First-principles data

We ran optB88-vdW//r2SCAN+rVV10 on the reaction Ru(tmm)(CO)3 → Ru(tmm)(CO)2* + CO* (Ru(tmm)(CO)3 = tricarbonyl(trimethylenemethane)ruthenium) on bare Cu(100) (1.01 nm² cell) (remark: not checked against measurements) and found that its adsorbed-product state energy with respect to the isolated reactants (with annealing of the surface) is -1.50 eV.
We ran optB88-vdW//r2SCAN+rVV10 on the reaction O-H* + MoF6 → O-MoF5* + HF at a full inhibitor layer of bis(dimethylamino)dimethylsilane (bound by SiMe2(NMe2)2 + H* → SiC4H12N* + C2H7N; 1.8 per nm²), less one molecule per cell, on amorphous Al2O3 with 7.2 OH/nm² (1.11 nm² periodic slab model) (remark: not checked against measurements; one patch of a glass that a learned potential made; the slab has a lower form) and found that its ETS(inhibited) − ETS(uninhibited), each at its best site is -0.07 eV.
We ran transition-state theory on optB88-vdW//r2SCAN+rVV10 on the reaction SiH3(NiPr2) → SiH3* + NiPr2* (SiH3(NiPr2) = (diisopropylamino)silane) at a full inhibitor layer of butanethiol (bound by BuSH → C4H9S* + ½ H2; 6.1 per nm²) on clean (110) surface of tungsten (1.48 nm² supercell, gas pressure 10 Pa) (remark: not checked against measurements; from a constrained structure, not a true saddle; the inhibitors move aside, over an unknown barrier; with estimated vibrations) and found that its log10 of the rate constant from the adsorbed state in s⁻¹ at 250 °C is -59.6.
We ran transition-state theory on r2SCAN+rVV10 on the reaction WCl4* + H2 → WHCl3* + HCl on TiN(111) whose next N layer is entirely O, with one O in three carrying H, and with the surface product of O-H* + WCl5 → O-WCl4* + HCl (0.93 nm² supercell, gas pressure 10 Pa) (remark: not checked against measurements; a lower path may exist; the precursor's own reaction is doubtful) and found that its log10 of net reaction events per site per second at 150 °C, disregarding competing reactions is -9.4, its log10 of net reaction events per site per second at 250 °C, disregarding competing reactions is -6.8, its log10 of net reaction events per site per second at 350 °C, disregarding competing reactions is -5.2 and its log10 of net reaction events per site per second at 450 °C, disregarding competing reactions is -4.0.
We ran transition-state theory on ωB97M-V//r2SCAN+rVV10 on HfCl4 adsorbed on a full inhibitor layer of butylphosphonic acid (bound by BuPO3H2 + OH* → PC4H10O3* + H2O; 1.4 per nm²) on amorphous WO3 slab with a surface OH density of 4.1 per nm², modeling the native oxide on tungsten (1.46 nm² supercell, gas pressure 10 Pa) (remark: not checked against measurements; one patch of a glass that a learned potential made; the adsorbed precursor has a lower state, perhaps behind a barrier; with estimated vibrations) and found that its log10 θeq of the intact molecule at 250 °C, neglecting reactions is -1.9.
When tetrakis(dimethylamido)hafnium adsorbed on a full inhibitor layer of (3-aminopropyl)triethoxysilane (bound by APTES → SiC9H22NO3* + H*; 1.7 per nm²) on amorphous Si3N4 with 4.3 NH2 and 4.3 NH per nm² (1.16 nm² cell) is calculated with rev-vdW-DF2//r2SCAN+rVV10 (remark: not checked against measurements; one patch of a glass that a learned potential made; the reference layer relaxed to a lower form; the slab has a lower form), the adsorption energy of the intact molecule, negative when bound is -0.79 eV.
We ran optB88-vdW//r2SCAN+rVV10 on bis(cyclopentadienyl)ruthenium adsorbed on bare amorphous HfO2 substrate (1.19 nm² periodic slab model) (remark: not checked against measurements; one patch of a glass that a learned potential made) and found that its adsorption energy of the intact molecule, negative when bound is -1.13 eV.
When the reaction [C6H6N]* + MoO2Cl2 → Cl* + [C6H6N]MoO2Cl* at a full inhibitor layer of aniline (bound by aniline → C6H6N* + ½ H2; 4.0 per nm²) on ruthenium (0001) surface with an ordered (2×2) oxygen adlayer in hcp hollows at 1/4 monolayer coverage (1.76 nm² periodic slab model) is calculated with rev-vdW-DF2//r2SCAN+rVV10 (remark: not checked against measurements), the reaction energy from the separated reactants to the adsorbed products is 0.81 eV.
We ran transition-state theory on rev-vdW-DF2//r2SCAN+rVV10 on the reaction [C4H9S]* + ZnEt2 → Et* + [C4H9S]ZnEt (ZnEt2 = diethylzinc) at a full inhibitor layer of butanethiol (bound by BuSH → C4H9S* + ½ H2; 5.9 per nm²) on bare Mo(110) (1.54 nm² cell, gas at 10 Pa) (remark: not checked against measurements; from a constrained structure, not a true saddle; the products lie above the transition state; the top may be a constrained point on the way into the layer; with estimated vibrations) and found that its log10 of the rate constant from the adsorbed state in s⁻¹ at 250 °C is -11.3.
We ran r2SCAN+rVV10 on bis(N,N'-diisopropylacetamidinato)cobalt adsorbed on a full inhibitor layer of (dimethylamino)trimethylsilane (bound by SiMe3(NMe2) + H* → SiC3H9* + C2H7N; 0.7 per nm²) on methylated amorphous SiO2 with 2.8 Si-CH3/nm² and 1.4 OH/nm² (model of SiOCH) (1.45 nm² periodic slab model) (remark: not checked against measurements; one patch of a glass that a learned potential made; the slab may have a lower form) and found that its adsorption energy of the intact molecule, negative when bound is -0.83 eV.
We ran HSE06-D3(BJ)//r2SCAN+rVV10 on the reaction [C6H6N]* + HfCl4 → Cl* + [C6H6N]HfCl3 at a full inhibitor layer of aniline (bound by aniline + OH* → C6H6N* + H2O; 4.9 per nm²), less one molecule per cell, on hydroxylated wz-ZnO(0001) slab with a bridging OH surface density of 5.6 nm⁻² (1.44 nm² periodic slab model) (remark: not checked against measurements; in the adsorbed product the ligand only bridges to the surface; the polar slab has an unscreened field) and found that its reaction energy from the separated reactants to the adsorbed products is -0.32 eV.
When the reaction Ru(EtCp)2 → C14H17Ru* + H* (by C-H scission, on the surface's metal atoms; Ru(EtCp)2 = bis(ethylcyclopentadienyl)ruthenium) on distorted cubic TaN(100), bare (1.54 nm² supercell, gas pressure 10 Pa) is calculated with transition-state theory on optB88-vdW//r2SCAN+rVV10 (remark: r2SCAN+rVV10 missed its lab check on sticking probabilities; a higher saddle may lie on the way; a structure isn't fully relaxed; its electronic state is in doubt; the ideal slab's distortion is peculiar to this cell; with estimated vibrations), the log10 of the rate constant from the adsorbed state in s⁻¹ at 250 °C is 3.0.